Computed values

According to r2SCAN+rVV10, the etch step (*Ge)Ge(OH)3 + HF(g) → *GeH + GeF(OH)3(g) (HF breaking the last Ge-Ge back bond; once the site has reacted with 2 H2O) on H-Ge(111) surface with each top Ge atom singly terminated (computational cell spanning 1.25 nm² in the surface plane) (remark: not checked against measurements) has a pre-reaction adsorption energy (negative = favorable) of -0.57 eV.